Computed values

Compound, Symmetry, System, Functional, Remark, Result
Al3Fe2Pt, P4/mmm, "neutral Al vacancy (14-fold site), 24-atom cell", LDA, doubtful, M_tot per cell 5.765 μB
Na2UO4, Pbam, "Sr substituting for Na, 1 in 8", GGA-PBEsol, -, M_tot per cell 1 μB; largest atomic spin magnetic moment 0.208 μB
ordered GaAs0.8Sb0.2, I-4, "neutral antisite Ga on the Sb sublattice, 40-atom cell", r2SCAN+D4, doubtful, M_tot per cell 0.250 μB; largest atomic spin magnetic moment 0.037 μB
LiRbSe2Zn, I-4m2, "Se-site As, 1 in 18", r2SCAN+D4, -, M_tot per cell 1 μB; largest atomic spin magnetic moment 0.409 μB
H4O4P2Zn, Pmma, "O-site Cl (2-fold site), 1 in 16", optPBE-vdW, -, M_tot per cell 1 μB; largest atomic spin magnetic moment 0.179 μB
copper nitride, Pm-3m, "Cu-site W, 1 in 24", PBEsol+SOC, "doubtful: the moment doesn't fit the electron count, so bands are partly filled on this k-mesh", M_tot per cell 1.334 μB; largest atomic spin magnetic moment 0.726 μB; largest absolute orbital contribution to an atom's magnetic moment 0.281 μB
zinc-blende mercury sulfide, -, "Hg-site Au, 1 in 27", r²SCAN, doubtful, M_tot per cell 0.500 μB; largest atomic spin magnetic moment 0.097 μB
gahnite (zinc aluminate), -, "Al-site Cr, 1 in 8", r2SCAN+rVV10, -, M_tot per cell 3 μB; largest atomic spin magnetic moment 2.570 μB
barium indate, P4/mmm, "In-site Ge, 25% Ge", BEEF-vdW, doubtful, M_tot per cell 0.125 μB; largest atomic spin magnetic moment 0.028 μB
CuSeO4, P-1, "F substituting for O (site 2 of 4), 1 in 24", r²SCAN, doubtful: two programs disagree under PBEsol, M_tot per cell 5 μB
Cu2InO4Sc, R-3m, "neutral interstitial O, 32-atom cell", GGA-PBEsol, "doubtful: the moment doesn't fit the electron count, so bands are partly filled on this k-mesh", M_tot per cell 0.876 μB; largest atomic spin magnetic moment 0.175 μB
thortveitite-type indium disilicate, -, "In-site Mo, 1 in 6", r2SCAN+rVV10, -, M_tot per cell 3 μB; largest atomic spin magnetic moment 1.945 μB